[PBEsol] Pb₄S₃O₅ (space group P1) (remark: doubtful: the cell and its end members may not have kept one structure): energy relative to the composition-weighted average of PbO₂ and PbS₂ in their Pbcn forms = 221.5 meV per atom
[PBEsol] Pb4S7O (space group P1) (remark: doubtful: the cell and its end members may not have kept one structure): energy relative to the composition-weighted average of PbO₂ and PbS₂ in their Pbcn forms = 4.001 meV per atom